DFT results

A (001)-oriented surface of NaVF₄ (P2₁/c) (7.3 Å thick layer) was studied in r2SCAN, where its largest local spin magnetic moment μ_spin equals 1.605 μB.
Pt substituting for Cu (next to 10 Cu, 3 Ni and 1 Y) in YNi3Cu9 (P-1) (1 in 18) was studied in HSE06, where its density of states N(E) averaged over approximately EF ± 0.4 eV equals 0.326 states/eV per atom.
Within r²SCAN+rVV10, a sheet of GeBi2S4 (R-3m) (1 layer) is found to have a me* of 0.17 m₀.
Within MACE-MPA-0 (machine-learned potential), As substituting for Nb in KNbO3 (Pm) (1 in 6) is found to have an energy of substitution of 6.25 eV.